DFT results

bare W(110), reaction Mo(cht)(CO)3 → C10H7MoO3* + H* (by C-H scission; Mo(cht)(CO)3 = tricarbonyl(cycloheptatriene)molybdenum) at a full inhibitor layer of aniline (bound by aniline → C6H6N* + ½ H2; 2.0 per nm²), 1.48 nm² cell, gas at 10 Pa by transition-state theory on optB88-vdW//r2SCAN+rVV10 (remark: not checked against measurements; assumes that the H is carried off; with estimated vibrations) -> log10(r_net / s⁻¹) per site at 150 °C, competing reactions neglected 4.2, log10(r_net / s⁻¹) per site at 250 °C, competing reactions neglected 4.1, log10(r_net / s⁻¹) per site at 350 °C, competing reactions neglected 3.2